h-TiAl2 by optB88-vdW (remark: doubtful: it includes the strain energy of another functional's geometry) -> ΔH_f -0.44 eV atom⁻¹